Compound  Symmetry  System  Method  Remark  Result
Ba2TiTaO6  Fm-3m  -  HSE06 hybrid DFT  -  average volume per atom 13.1 Å³/atom
Hg2Mg4SeTe5  P3m1  uniaxial ε_[11-20] = +1.6%, ε⊥ = 0  GW (G0W0@r2SCAN)  -  calculated minimum direct band gap 0.742 eV
MgY2In  Fm-3m  -  DFT (PBEsol)  -  density of states within about 0.2 eV of the Fermi energy 0.719 states/eV per atom; mean magnitude of the group velocity on the Fermi surface 2.846 10⁵ m/s; GH 30.74 GPa; E_Hill 78.16 GPa; single-crystal elastic constant C11 72.73 GPa; single-crystal elastic constant C12 49.00 GPa
zincblende aluminium phosphide  -  uniaxial strain ∥ [110]: +1%  PBEsol+D3  -  average volume per atom 20.3 Å³/atom
Ti2VMo9  Immm  -  DFT (PBEsol)  -  bulk elastic modulus 245 GPa
MgSc2Ru  P4/mmm  using the MgSc2Zr cell parameters  DFT-LDA  without LO-TO splitting  highest Γ-point phonon frequency 268 cm⁻¹
HgPtCl6  C2/m  -3% uniaxial strain along [001]  rVV10  -  average volume per atom 24.7 Å³/atom
Rh4TiAl5  P4/mmm  -  DFT-LDA  -  density of states within about 0.2 eV of the Fermi energy 0.347 states/eV per atom
YCu2Ga3  P6/mmm  -  DFT (PBEsol)  -  in-plane ρ0 × λ (⊥ c) 14.33 10⁻¹⁶ Ω m²; out-of-plane (c-axis) ρλ product 15.97 10⁻¹⁶ Ω m²; νH 0.278; polycrystalline P-wave velocity 4.892 km s⁻¹; shear sound speed (polycrystalline) 2.714 km s⁻¹; elastic-constant Debye temperature TD 358.1 K
Sc2YGaN4  C2/m  -  vdW-DF3-opt2  -  hole effective mass mh* harmonically averaged over directions 0.443 m_e
Mg4Zn3O7  I4/mmm  (001)-plane biaxial strain: -1.5%  DFT (PBEsol)  -  lowest q = 0 optical phonon frequency ν_opt (minus sign if imaginary) 93.08 cm⁻¹; orientation-averaged phonon thermal conductivity at room temperature 12.43 W/m·K; basal-plane (⊥ c) lattice thermal conductivity at room temperature 15.23 W/m·K; mean phonon thermal conductivity κph at room temperature, excluding phonon-isotope scattering 12.84 W/m·K
VTa  P4/nmm  -  DFT (PBEsol)  -  in-plane ρ0 × λ (⊥ c) 4.334 10⁻¹⁶ Ω m²; out-of-plane (c-axis) ρλ product 4.681 10⁻¹⁶ Ω m²
Hf2CSi  Pmn2_1  -  DFT (PBEsol)  -  elastic-constant Debye temperature TD 314.4 K
ScRhPt2  P4/mmm  -  optB88-vdW  without LO-TO splitting  highest Γ-point phonon frequency 229 cm⁻¹
AlB4N3P2  Imm2  -  GFN1-xTB (tight binding)  doubtful  hole effective mass mh* harmonically averaged over directions 0.638 m_e
CsKTlTaSe4  I222  -  TPSS  doubtful  hole effective mass mh* harmonically averaged over directions 1.212 m_e
MgHgZn2Te4  P3m1  -  HSE06 hybrid DFT  -  calculated minimum direct band gap 1.303 eV; hole effective mass mh* harmonically averaged over directions 0.263 m_e
TaNb2W2Mo  Cmmm  -  GAM  -  density of states within about 0.2 eV of the Fermi energy 0.824 states/eV per atom
Ag2ZnSiO4  Pc  +1% uniaxial strain along [001], other dimensions held  HSE06 hybrid DFT  without LO-TO splitting  highest Γ-point phonon frequency 924 cm⁻¹
SrCaMgPBi  Cmc2_1  -  HSE06 hybrid DFT  -  average volume per atom 29.4 Å³/atom
SrLaAgSSe2  Cmcm  -  r2SCAN+D3(BJ)-ATM  -  calculated bandgap 1.96 eV
Sr2AuCoSi2  P-4m2  -  PBEsol+DMFT  not the ground state  highest long-lived on-site d-electron moment in the paramagnetic (PM) phase 0.797 μ_B; largest equal-time local magnetic moment of any d shell 1.533 μ_B; m*/m_band 2.075
GeSiC2  R3m  at 10 GPa  DFT-LDA  -  average volume per atom 10.9 Å³/atom
LaSiAl  P6_3/mmc  -  r2SCAN meta-GGA  doubtful  density of states within about 0.2 eV of the Fermi energy 0.275 states/eV per atom
Na2AgP  Cmcm  -  DSH  -  calculated bandgap 1.47 eV
Ga4Al2N5Sb  P3m1  -  DFT-LDA  doubtful: it includes the strain energy of another functional's geometry  E_f -0.64 eV/atom
MgCuP  P4/nmm  -  r2SCAN meta-GGA  -  highest phonon frequency at q = 0 for the cell used in the calculation 343.9 cm⁻¹
LaY3Sc4Sb4  I4mm  -  DFT-LDA  doubtful: it includes the strain energy of another functional's geometry  energy relative to the composition-weighted average of YScSb and LaScSb in their P4/nmm forms 17.05 meV atom⁻¹
ZrRuAuZn  I-4m2  -  r2SCAN meta-GGA  -  bulk resistivity at room temperature 15.0 μΩ cm
Ba2SrGa2O6  C2/m  -  r2SCAN meta-GGA  -  ⟨d⟩ from the Ga site to its 3 NNs 1.777 Å
2H-WSe2  P63/mmc  +4.5% shear strain between [11-20] and [0001]  PET-OMAD-S+D3(BJ) (machine-learned potential)  -  elastic strain energy 3.059 meV atom⁻¹; σ_shear 1.046 GPa
ScBiS2  C2/c  -2.4% uniaxial strain along [010]  MACE-MPA-0 (machine-learned potential)  without LO-TO splitting  highest Γ-point phonon frequency 332 cm⁻¹